Simulation summary

Task: estimate the mBEEF result for Al1 As3 In2 in P-3m1, #164 (remark: doubtful).
Answer: average DOS within approximately ±0.4 eV of the Fermi level 0.428 states/eV per atom

Q: What does HSE06 give for the (100) surface of MgAc2O4 in I4/mmm (3.9 Å film)?
A: The calculated min. direct gap is 3.700 eV.